Calculated properties

[r²SCAN] tetragonal CaMnF₄ (#140), In_Ca center, on 1 of 4 sublattice sites: net spin moment of the cell = 19 μB, largest spin moment on one atom = 4.197 μB
[GGA-PBE] rhombohedral YSc₃AlN₅ (#160), Nᵢ (q = 0) center, supercell size: 30 atoms (remark: doubtful: the moment doesn't fit the electron count, so bands are partly filled on this k-mesh): net spin moment of the cell = 0.680 μB, largest spin moment on one atom = 0.193 μB